Computed values

Within ωB97M-V//ωB97X-D3(BJ), gaseous NbF2 (name: niobium difluoride) is found to have a ground-state multiplicity of 4.
gaseous Sn(vinyl) (name: vinyltin) was studied in ωB97M-V//ωB97X-D3(BJ), where its ground-state multiplicity equals 2.
gaseous CoCl2Br (name: bromodichlorocobalt) was studied in ωB97M-V//ωB97X-D3(BJ), where its ground-state multiplicity equals 5.
gaseous MnCl2 was studied in ωB97M-V//PBE0-D3(BJ), where its spin multiplicity of the ground state equals 6.
Within ωB97M-V//ωB97X-D3(BJ), gaseous Nb(OEt)2⁻ (anion of: diethoxoniobium) is found to have a ground-state multiplicity of 3.
gaseous IrI4 (name: iridium tetraiodide) was studied in ωB97M-V//ωB97X-D3(BJ), where its ground-state multiplicity equals 2.
gaseous RuO(C2H5)Cp(CO) was studied in ωB97M-V//ωB97X-D3(BJ), where its ground-state multiplicity equals 3.
gaseous RuMeCl2 (name: dichloro(methyl)ruthenium) was studied in ωB97M-V//ωB97X-D3(BJ), where its ground-state multiplicity equals 4.